Computed values

| Formula | Space group | Theory | Remark | Energy of mixing from YO2 and LuO2 in the C2/m structure [meV/atom] |
|---|---|---|---|---|
| YLu3O8 | Cm | HSE06 hybrid DFT | doubtful: it includes the strain energy of another functional's geometry | 0.667 |